Computed values

oxygen vacancy in amorphous indium–gallium–zinc oxide (In:Ga:Zn atomic ratio 1:1:4) (156-atom sample no. 3) was studied in HISS (remark: a learned potential made the glass; not checked against measurements; the highest saddle's energy is only estimated), where its migration energy for long-range transport measured from the global-minimum site, charge state +2 equals 1.71 eV.